Task: estimate the r2SCAN+U result for Ba2YWO6 (space group C2/m).
Answer: ΔE to next VB (same spin) 2.29 eV

Q: What does r2SCAN+rVV10 give for Ba6Ge2ON (space group P21/c)?
A: The modulus of the oxygen nuclear quadrupole coupling e²Qq/h is 0.154 MHz, the highest nuclear quadrupole resonance frequency of oxygen is 0.045 MHz, the Vzz at the N nucleus is -0.23 ×10²¹ V/m², the ηQ(N) is 0.54, the modulus of the nitrogen nuclear quadrupole coupling e²Qq/h is 0.114 MHz and the highest nuclear quadrupole resonance frequency of nitrogen is 0.101 MHz.

Task: estimate the DFT-r2SCAN result for Y2IrInC (space group P4/mmm).
Answer: mean Bader basin volume V_Bader of Y 15.6 Å³, mean Bader basin volume V_Bader of Ir 25.8 Å³, mean Bader basin volume V_Bader of In 30.7 Å³ and mean Bader basin volume V_Bader of C 12.3 Å³

Task: estimate the DFT-r2SCAN result for Li7(NH)3(NH2) (space group Pna21).
Answer: mean net atomic charge of Li from Bader analysis 0.87 e, mean net atomic charge of N from Bader analysis -1.83 e and mean net atomic charge of H from Bader analysis 0.24 e